Simulation summary

PBE run on D022 VAl3 in I4/mmm finished: density of states within about 0.2 eV of the Fermi level = 0.197 states/eV per atom, mean Fermi velocity = 2.147 10⁵ m/s
HSE03 run on Ge7Si in Cmm2, no. 35, +2% equibiaxial strain in (001) finished: computed band gap = 0.34 eV
LDA run on NbRuBa2O6 in P4/mmm, no. 123, +2% strain applied along the [110] axis finished: net magnetic moment = 0.06 μB per atom
PBEsol run on ZrHfPb2O6 in P4/mmm, no. 123 finished: computed band gap = 2.35 eV